Calculated properties

| compound | symmetry | method | remark | result |
|---|---|---|---|---|
| MoTa3SeS7 | R3m | r2SCAN+rVV10 | - | total spin moment M_spin with spin–orbit coupling (SOC) 0.87 μB per formula unit |
| Mg2Ru2Ge | P4/mbm | r2SCAN | - | dip position in the reflection spectrum 460 nm; reflectivity at the dip 39 % |
| MgTiRh2 | P4/mmm | r2SCAN | - | average net Bader charge per Mg atom 1.58 e; average net Bader charge per Ti atom 1.53 e; average net Bader charge per Rh atom -1.56 e |
| Ti3PSe3 | I4132 | r2SCAN | - | Drude plasma frequency 0.75 eV; √⟨v_F²⟩ 1.36 ×10⁵ m/s; λ × ρ0 130 ×10⁻¹⁶ Ω m² |
| K2Ni(CO3)2 | R-3m | r2SCAN+U | - | electron band mass 3.50 m₀ |
| Fe3B7O13I | R3c | r2SCAN+U | - | modulus of rigidity (G) 89.0 GPa; modulus of elasticity 223 GPa; ν 0.25; theoretical density 4.16 g/cm3; bulk modulus B 150 GPa; universal anisotropy index (5G_V/GR + KV/KR − 6) 0.07 |
| Ba3AsBr2 | Immm | r2SCAN+rVV10 | - | Drude plasma frequency 3.05 eV; √⟨v_F²⟩ 6.07 ×10⁵ m/s; λ × ρ0 32.6 ×10⁻¹⁶ Ω m²; minimum plasma frequency 2.81 eV; largest principal value of ωp 3.23 eV; best-axis ρλ 29.9 ×10⁻¹⁶ Ω m² |
| Ga4PbSrO8 | Imm2 | r2SCAN | - | density-of-states mass of conduction electrons 1.6 m₀; effective density of states at the conduction band edge at 300 K 5.2e+19 cm⁻³; spacing of the two lowest CBs 1.01 eV; valence-band hole effective mass 4.2 m₀; density of states effective mass of holes 9.2 m₀; VB effective density of states at 300 K 7e+20 cm⁻³ |
| BiMg2Sc | P4/mmm | r2SCAN | - | Im ε_inter at ħω = 3 eV 14; Im ε_inter at ħω = 5 eV 6.9 |
| Ta14W | P42/mnm | r2SCAN | - | EFG Vzz (W) 12.5 ×10²¹ V/m²; W-site field-gradient asymmetry parameter 0.37 |
| Rb2CeBr4Cl2 | C2/m | r2SCAN+rVV10 | - | hole eff. mass (b direction) 1.2 m₀; mh* at 24° from [10−1] 7.5 m₀; mh* at 14° from [101] 35 m₀ |
| C4H3CuI2N2 | P21/c | r2SCAN+rVV10 | - | B0 21 GPa |
| ScZrNiRu | F-43m | r2SCAN | - | minimum Sc–Ni interatomic distance 2.78 Å; minimum Sc–Ru interatomic distance 2.78 Å; minimum Zr–Ni interatomic distance 2.78 Å |
| ZnAu2Sc | P4/mmm | r2SCAN | - | ⟨V_Bader⟩(Sc) 10.6 Å3; ⟨V_Bader⟩(Au) 23.4 Å3; ⟨V_Bader⟩(Zn) 12.3 Å3 |
| GaPd4Sc2Y | R-3m | r2SCAN | - | modulus of rigidity (G) 29.2 GPa; modulus of elasticity 79.7 GPa; ν 0.36; theoretical density 7.73 g/cm3; bulk modulus B 94.4 GPa; universal anisotropy index (5G_V/GR + KV/KR − 6) 0.77 |
| PaCs2I2Cl4 | I4/mmm | r2SCAN+rVV10 | - | absolute local spin moment on Pa including SOC 0.86 μB; total spin moment M_spin with spin–orbit coupling (SOC) 0.94 μB per formula unit |
| Ba2Zn3AlSn4 | P-4m2 | r2SCAN | - | volume per atom 26.0 Å^3/atom |
| Ta2Hf | P63/mmc | r2SCAN | - | electronic density of states at the Fermi level N(EF) 1.66 per eV per atom |
| Cu3Er3Sb4 | I-43d | r2SCAN | 4f levels left out | energy above the convex hull 0.0 meV atom⁻¹; theoretical density 9.17 g/cm3; SOC-corrected formation energy -0.802 eV/atom |
| Mn3As2O8 | P21/c | r2SCAN+U | - | C46 4.9 GPa |
| Pt3Ir3Hf2 | Pmmm | r2SCAN | - | B0 277 GPa |
| Rh2Ni2Hf3As4 | Pm | r2SCAN | - | Drude plasma frequency 2.14 eV; √⟨v_F²⟩ 2.31 ×10⁵ m/s; λ × ρ0 26.4 ×10⁻¹⁶ Ω m²; minimum plasma frequency 1.28 eV; largest principal value of ωp 2.74 eV; best-axis ρλ 16.4 ×10⁻¹⁶ Ω m² |
| stage-2 lithiated graphite (LiC12) | - | r2SCAN+rVV10 | - | volume-normalised absorption cross-section of a small spherical particle in water over 400–700 nm 19 μm²/μm³; volume-normalised absorption cross-section of a small spherical particle in water over 700–1350 nm 24 μm²/μm³ |
| NpCdPb2O6 | P21/c | HSE06 | - | calculated lowest direct bandgap 3.38 eV |
| KCaNiCl6 | C2 | r2SCAN+U+rVV10 | - | electron band mass 12.00 m₀ |
| Hg2MnCl6 | C2/m | r2SCAN+U+rVV10 | - | hole eff. mass (b direction) 0.87 m₀ |
| Zr6RuIn2 | P-62m | r2SCAN | - | In quadrupolar coupling magnitude 315 MHz; highest pure quadrupole resonance frequency of indium 52.5 MHz |
| HfZnF6 | Fm-3m | r2SCAN | - | K/μ 2.69; longitudinal sound velocity 5.47 km/s; speed of sound (transverse waves) 2.73 km/s; average elastic wave velocity vm 3.06 km/s; θD 361 K; minimum lattice thermal conductivity 0.95 W/(m·K) |
| YRh2Pt3 | Cmmm | r2SCAN | - | NN Rh–Rh separation 2.60 Å; minimum Rh–Pt interatomic distance 2.64 Å; minimum Y–Pt interatomic distance 3.03 Å |
| Cu2LaSi | R-3m | r2SCAN | - | ⟨V_Bader⟩(La) 23.6 Å3; ⟨V_Bader⟩(Cu) 15.7 Å3; ⟨V_Bader⟩(Si) 19.2 Å3 |
| Ru2BiO6 | P-31m | r2SCAN | - | magnetic transition temperature (MFA) 335 K; magnon energy bandwidth 165 meV; maximum spin-wave velocity 15 km/s |
| BiLa3O6 | R-3 | r2SCAN | - | number of electrons in occupied 5d states per La atom 1.2; occupied La 5d band center relative to the valence band maximum -2.79 eV; number of electrons in occupied 4f states per La atom 0.2; occupied La 4f band center relative to the valence band maximum -2.02 eV; number of electrons in occupied 6s states per Bi atom 1.8; occupied Bi 6s band center relative to the valence band maximum -8.19 eV |